Simulation summary

## Zn11Mg2 (Pm-3)
DFT (r2SCAN) results
shortest Zn–Zn distance: 2.50 angstrom
minimum magnesium–zinc bond distance d_min: 2.87 angstrom

## NiEuSbH (P3m1)
DFT (r2SCAN) results
magnitude of ms(Eu) with SOC: 6.52 μB

## Ti3Hf2As2 (C2/m)
DFT (r2SCAN) results
Fermi-level density of states g(EF) in the presence of SOC: 0.65 per eV per atom

## Ga3Mn4Mo2C3 (C2/c)
DFT (r2SCAN) results
occupation n_4p per Ga atom: 2.3
Ga 4p-band center vs. EF (occupied states): -3.79 eV
occupation n_2p per C atom: 3.3
C 2p-band center vs. EF (occupied states): -5.13 eV